Si(111) covered with hydrogen except at the reacting site, band of the Si-H stretch of SiH bonded to three Si (one mode per cell) beside the reacting site before the step SiH2Cl2(g) → SiH2Cl* + Cl* (at two neighbouring top atoms (bare Si and bare Si)), supercell cross-section 1.2 nm²; rev-vdW-DF2 (remark: not checked against measurements); infrared intensity (per cell, field normal to the surface) 13 km/mol
amorphous SiO2 with 4.1 OH/nm², band of the bend of CH bonded to two C and Hf (the 6th highest in wavenumber of 6 such; 3 modes per cell) at the reacting site before the step O-H* + (O)2Hf(C5H5)(NMe2)* → (O)3Hf(C5H5)* + HNMe2 (earlier: HfCp(NMe2)3 binds at O-H and loses NMe2 as HNMe2, then the grafted group loses NMe2 as HNMe2 to another O-H), supercell cross-section 1.5 nm²; DFT (PBEsol) (remark: not checked against measurements; one small patch, and a learned potential made the glass); infrared intensity (per cell, field normal to the surface) 120 km/mol
Si0.5Ge0.5(100), with OH on each dimer's Si and H on its Ge, on alternate sides of the row, band of the Ge-H stretch of GeH bonded to Ge and two Si (one mode per cell) at the reacting site after the step O-H* + SiMe3(NMe2) → O-SiMe3* + HNMe2, 1.2 nm² cell; rev-vdW-DF2 (remark: not checked against measurements; one random arrangement of the alloy; the product may have lower forms); infrared intensity (per cell, field normal to the surface) 26 km/mol
β-Si3N4(0001) with NH2 and NH coverages of 6.0 and 6.0 nm⁻², band of the antisymmetric Si-N stretch of NH bonded to two Si (mixed with the bend of CH bonded to two C and Ru; one mode per cell) at the reacting site after the step Ru(chd)(CO)3 → Ru(chd)(CO)2* + CO (chd = 1,3-cyclohexadiene), supercell cross-section 1.5 nm²; r2SCAN+rVV10 (remark: not checked against measurements; the product may have lower forms); infrared intensity (per cell, field normal to the surface) 0.4 km/mol
bare Mo(110), band of the bend of CH bonded to two C and Mo (mixed with the C-C stretch of CH bonded to two C and Mo; the higher in wavenumber of 2 such; one mode per cell) at the reacting site after the step RuCp2 → Ru(C5H5)* + C5H5*, 1.1 nm² cell; rev-vdW-DF2 (remark: not checked against measurements; the product may have lower forms); infrared intensity (per cell, field normal to the surface) 0.0 km/mol
clean W(110) surface, band of the C-C stretch of CH bonded to two C and Ru (the lower in wavenumber of 2 such; one mode per cell) at the reacting site after the step RuCp2 → Ru(C5H5)* + C5H5*, supercell cross-section 1.1 nm²; rev-vdW-DF2 (remark: not checked against measurements; the product may have lower forms); infrared intensity (per cell, field normal to the surface) 1.9 km/mol
clean Ir(111) surface, band of the bend of CH bonded to two C and Co (mixed with the C-C stretch of CH bonded to two C and Co; the 4th highest in wavenumber of 6 such; 2 modes per cell) at the reacting site after the step CoCp(CO)2 → Co(C5H5)(CO)* + CO*, supercell cross-section 1.0 nm²; rev-vdW-DF2 (remark: not checked against measurements; the product may have lower forms); infrared intensity (per cell, field normal to the surface) 0.4 km/mol
amorphous InGaZnO4 with 6.9 OH/nm², band of the antisymmetric Sn-C stretch of CH3 bonded to Sn (one mode per cell) at the reacting site after the step O-SnMe3* + H2O → O-SnMe2(OH)* + CH4 (earlier: SnMe4 binds at O-H and loses Me as CH4), supercell cross-section 1.2 nm²; rev-vdW-DF2 (remark: not checked against measurements; one small patch, and a learned potential made the glass; the product may have lower forms); infrared intensity (per cell, field normal to the surface) 0.9 km/mol
bare monoclinic ZrO2(-111), band of the Mo-O stretch of O bonded to Mo and two Zr (one mode per cell) at the reacting site after the step MoO2Cl2 → MoO2Cl* + Cl*, 1.3 nm² cell; DFT (PBEsol) (remark: not checked against measurements; the product may have lower forms; rough, from few k-points); infrared intensity (per cell, summed over both in-plane directions) 530 km/mol
(0001)-oriented SiC (4H polytype) with one OH bonded to each uppermost silicon atom, band of the torsion of CH3 bonded to Si (mixed with the skeletal bend at Si bonded to three C and O; 2 modes per cell) at the reacting site after the step O-H* + SiMe3(NMe2) → O-SiMe3* + HNMe2, supercell cross-section 1.0 nm²; r2SCAN+rVV10 (remark: not checked against measurements; an idealized termination; the product may have lower forms; less sure, as it couples to atoms that were held); infrared intensity (per cell, field normal to the surface) 0.2 km/mol
hydroxylated hexagonal La2O3(0001), with 10.0 OH per nm², band of the bend of OH bonded to Hf and La (mixed with the bend of OH bonded to three La; one mode per cell) at the reacting site after the step O-H* + O-HfCl3* → (O)2HfCl2* + HCl (earlier: HfCl4 binds at O-H and loses Cl as HCl), 1.2 nm² cell; r2SCAN+rVV10 (remark: not checked against measurements; one of several forms of this termination; the product may have lower forms); infrared intensity (per cell, field normal to the surface) 3.5 km/mol
OH/H-terminated Ge(100)-(2×1) (one of each per dimer, all OH on the same side of the dimer row), band of the C-C stretch of CH3 bonded to C (mixed with the rock of CH3 bonded to C; the 3rd highest in wavenumber of 3 such; one mode per cell) at the reacting site after the step O-H* + Hf(NEtMe)4 → O-Hf(NEtMe)3* + HNEtMe, supercell cross-section 1.3 nm²; rev-vdW-DF2 (remark: not checked against measurements; the product may have lower forms); infrared intensity (per cell, field normal to the surface) 5.7 km/mol
bare GaN(10-10), band of the symmetric N-C stretch of CH3 bonded to N (4 modes per cell) at the reacting site after the step Hf(NMe2)4 → Hf(NMe2)3* + NMe2*, supercell cross-section 1.0 nm²; r2SCAN+rVV10 (remark: not checked against measurements; the product may have lower forms); infrared intensity (per cell, field normal to the surface) 53 km/mol
hydroxylated monoclinic HfO2(-111) with terminal and bridging OH densities of 2.3 and 2.3 nm⁻² respectively, band of the antisymmetric C-H stretch of CH3 bonded to S (2 modes per cell) at the reacting site after the step OH* + MeSO3H → O3SMe* + H2O, supercell cross-section 1.3 nm²; rev-vdW-DF2 (remark: not checked against measurements; the product may have lower forms); infrared intensity (per cell, field normal to the surface) 0.0 km/mol
hydroxylated alpha-Al2O3 (1-102) carrying 4.1 × 10¹⁴ terminal and 4.1 × 10¹⁴ bridging OH per cm², band of the O-H stretch of OH bonded to Al (one mode per cell) at the reacting site after the step O-H* + HfCl4 → O-HfCl3* + HCl, supercell cross-section 1.2 nm²; DFT (PBEsol) (remark: not checked against measurements; the product may have lower forms); infrared intensity (per cell, field normal to the surface) 13 km/mol
clean β-Ga2O3(010) surface, band of the antisymmetric C-H stretch of CH3 bonded to N (the higher in wavenumber of 2 such; 2 modes per cell) at the reacting site after the step SiMe3(NMe2) → SiMe3* + NMe2*, supercell cross-section 1.4 nm²; DFT (PBEsol) (remark: not checked against measurements; the product may have lower forms); infrared intensity (per cell, field normal to the surface) 2.1 km/mol
clean Si0.25Ge0.75(001)-2×1, band of the Si-Si stretch of SiH bonded to two Cl and Si (mixed with the symmetric Si-Cl stretch of Cl bonded to Si; motion of the slab's own bonds; one mode per cell) at the reacting site after the step SiH2Cl2(g) → SiHCl2* + H* (at the two atoms of one dimer (bare Si and bare Si)), 2.5 nm² cell; r2SCAN+rVV10 (remark: not checked against measurements; the product may have lower forms); infrared intensity (per cell, field normal to the surface) 6.0 km/mol
bare Cu(100), band of the rock of CH3 bonded to Si (the higher in wavenumber of 2 such; 3 modes per cell) at the reacting site after the step SiMe3(NMe2) → SiMe3* + NMe2*, 1.0 nm² cell; DFT (PBEsol) (remark: not checked against measurements; the product may have lower forms); infrared intensity (per cell, field normal to the surface) 48 km/mol